a free-standing (-101) film of 10 cation layers cut from monoclinic (P21/c) ZrO2, bare; r2SCAN+rVV10 (remark: not checked against measurements); mean cation Bader charge QB in cation layer 1 from the surface, averaged over the upper and lower faces 2.59 e; mean cation Bader charge QB in cation layer 2 from the surface, averaged over the upper and lower faces 2.66 e; mean cation Bader charge QB in cation layer 3 from the surface, averaged over the upper and lower faces 2.67 e; mean cation Bader charge QB in cation layer 4 from the surface, averaged over the upper and lower faces 2.68 e; mean cation Bader charge QB in cation layer 5 from the surface, averaged over the upper and lower faces 2.67 e